Computed values

| formula | system | functional | remark | net growth per cycle (GPC) of Mo at 300 °C [atoms/nm²] |
|---|---|---|---|---|
| CpMo(CO)2(allyl)/O₂ thermal ALD process for Mo on Mo(110) | doses: 10 Pa for 2 s then 100 Pa for 10 s, with 5 s purges | a mean-field microkinetic model on RPBE//rev-vdW-DF2 (worse than guessing on published processes) | this model missed its lab check; the precursor already loosens a ligand as it lands; the model has no sink for the precursor's carbon, so any that stays limits growth; saturation is unsure, as dense layers rebuild the surface; self-limited growth, with solid Mo4O11 favoured | 1.1 |